DFT results

Compound  Symmetry  Functional  Remark  E_mix (ref. PtSi and PtGe, both Pnma) [meV per atom]
ordered PtSi0.5Ge0.5  No. 26  GGA-PBE  doubtful: it includes the strain energy of another functional's geometry  16.51
Pt4SiGe3  Pm  GGA-PBE  doubtful: it includes the strain energy of another functional's geometry  4.451